Task: estimate the PET-OMat-S (machine-learned potential) result for orthorhombic Ag2NbZr in Amm2, No. 38.
Answer: incompressibility 119 GPa

Task: estimate the PBE+D4 result for tetragonal Ga2PAs in P-4m2, No. 115.
Answer: incompressibility 78 GPa

In experiments on Al (Fm-3m), the bulk modulus is 76 GPa (fcc).
Q: What does TPSS give for cubic Al in Fm-3m, No. 225?
A: The incompressibility is 87 GPa.

Q: What does MACE-MPA-0 (machine-learned potential) give for cubic Pt6ZnMgO8 in Pm-3, No. 200?
A: The incompressibility is 194 GPa.

Task: estimate the MACE-MPA-0 (machine-learned potential) result for MgLa2ZrO6 in P21/c.
Answer: incompressibility 135 GPa

Q: What does MACE-MPA-0 (machine-learned potential) give for orthorhombic Sn8AuPd in C222, No. 21?
A: The incompressibility is 52 GPa.

Q: What does PET-OMat-S (machine-learned potential) give for tetragonal YLaB8C4 in I4/mmm, No. 139?
A: The incompressibility is 218 GPa.

Task: estimate the MEAM (force field) result for tetragonal Co6FeMn in P4/mmm, No. 123.
Answer: incompressibility 200 GPa